La2YIn3Se6 in C2/m by HSE06 → formation enthalpy -1.51 eV atom⁻¹
In3Ga2P4Sb in R3m by LDA (remark: doubtful: it includes the strain energy of another functional's geometry) → formation enthalpy -0.17 eV atom⁻¹
FeCo3Pd2 in P3m1, (11-20) surface, 3.9 Å film by HSE06 → theoretical energy gap 0.00 eV
TiAl3N4 in I4/mmm, neutral Al antisite on the Ti site (Al_Ti), 40-atom cell by HISS → density of states N(E) averaged over approximately EF ± 0.4 eV 0.154 states/eV per atom
(0 1 0)-oriented Ca2Zn3Al surface in Cm, 6.7 Å film by SOGGA → work function 3.62 eV
Co2ZnSi in P4/mmm, (110) surface, 11.4 Å film by r2SCAN+rVV10 → density of states N(E) averaged over approximately EF ± 0.2 eV 0.624 states/eV per atom
In6N4PAs in P3m1, O substituting for N (site 3 of 4), 1 in 12 by PBEsol (remark: doubtful) → M_tot per cell 0.001 Bohr magnetons, highest spin moment of any atom 0.000 Bohr magnetons
MgCd2Sn3O6 in P1, In dopant on a Cd site (In_Cd) (site 1 of 2), 1 in 4 by HSE06+D3(BJ) → theoretical widest band gap in the vicinity of the Fermi level 2.086 eV, theoretical E_LUMO − E_HOMO 0.000 eV
Sr3SbO6 in R-3, Y dopant on a Sr site (Y_Sr) (site 1 of 2), 1 in 12 by PBEsol → density of states N(E) averaged over approximately EF ± 0.4 eV 0.723 states/eV per atom
BaLaCuS3 in Pnma, Pb substituting for Cu, 1 in 8 by HSE06 (remark: doubtful: the cell isn't fully relaxed) → substitutional energy 3.36 eV
InGaCrAlO6 in R3 by LDA → magnetic moment 0.30 μB per atom
CuSbSe in P213, Mn dopant on a Sb site (Mn_Sb), 1 in 8 by PET-OMat-S (machine-learned potential) → substitutional energy 0.53 eV